Calculated properties

Compound, Space group, Case, Theory, Hole mass (harmonic mean over directions) [m_e], Energy relative to the unstrained cell [meV/atom], "Mean in-plane stress, positive in tension [GPa]"
Li2CdSiO4, C2/m, +1.2% biaxial strain in the (001) plane, DFT (PBE), 1.326, 1.798, 2.319